Simulation summary

crystal  space group  system  theory  work function [eV]
Pt4NiAg (1 1 0)  P4/mmm, #123  5.8-Å-thick slab  BEEF-vdW  5.47
Ca3Zn2Ga (1 1 0)  P4/mmm, #123  10.2-Å-thick slab  DFT-PBEsol  3.03